Simulation summary

| crystal | case | method | remark | smallest bond length d(Si–N) [Å] | length of the longest silicon–nitrogen bond [Å] |
|---|---|---|---|---|---|
| a-Si3N4 surface at coverages of 4.3 nm⁻² for NH2 and 4.3 nm⁻² for NH | surface Si atom (bonded to 4 N; 3.6 Å below the adsorbate-free surface's top heavy atom) beside intact adsorbed ZrCp(NMe2)3, 0.86 nm⁻² coverage | r²SCAN+rVV10 | one small patch, and a learned potential made the glass; the surface is metastable, as it has a lower form; partly dissociated, with a bond stretched by over 18%; a bond of the surface opens | 1.73 | 1.78 |